Computed values

Task: estimate the DFT (PBEsol) result for CsBr (space group P63/mmc) (started as P63/mmc).
Answer: shear modulus (Hill average) 5.25 GPa, Young's modulus (Hill average) 13.80 GPa, energy relative to the CsCl type structure 8.36 meV/atom, Poisson's ratio (Hill average) 0.314 and longitudinal speed of sound in a polycrystal 2.248 km/s
Experiment gives CsBr (CsCl type, Pm-3m) a longitudinal speed of sound of 2.491 km/s (single crystal, 286 K, Hill average of single-crystal constants, ultrasonic pulse). Experiment gives CsBr (Pm-3m) a shear modulus of 8.8 GPa and a Young's modulus of 22.2 GPa (polycrystal, 300 K, Hill average computed from single-crystal elastic constants). Experiment gives CsBr (cubic, Pm-3m) a Poisson's ratio of 0.26 (polycrystal, 293 K).

Q: What does HSE12s+SOC give for ZrNiCuAl (space group P-3m1)?
A: The volume is 14.9 Å³ per atom.

Q: What does DFT (PBEsol) give for Ba2 O1 Sc2 Si2 (space group I4/mmm)?
A: The lowest optical phonon at the zone centre (negative if imaginary) is 75.22 cm⁻¹.

Task: estimate the PBEsol+SOC result for Mn2Au3Cu (space group P4/mmm).
Answer: density of states within about 0.4 eV of the Fermi level 0.538 states/eV per atom, largest spin moment on one atom 3.694 μB and largest orbital moment on one atom, in size 0.014 μB

Task: estimate the AM05 result for FeIr7 (space group Fm-3m) (at 5 GPa) (remark: not the ground state).
Answer: spin polarisation near the Fermi level 25.73 % and largest spin moment on one atom 2.576 μB

Q: What does r2SCAN meta-GGA give for wurtzite MgTe (space group P63mc) (+1.5% biaxial strain in the (0001) plane)?
A: The computed band gap is 2.98 eV.
As measured, unstrained MgTe (β, wurtzite, P63mc) has a band gap of 3.49 eV (direct).

Task: estimate the DFT (PBEsol) result for CuNiGaAl (space group P4mm).
Answer: bulk modulus 149 GPa

Task: estimate the HSE06 hybrid DFT result for In3 N2 P1 Sc6 (space group C2/m).
Answer: volume 18.6 Å³ per atom